* NH adsorbed on Ir(111)-(2×2)-O with 0.25 ML O in fcc hollows, 0.98 intact molecules per nm²: RPBE closest bonding distance of adsorbate N to surface Ir 2.00 Å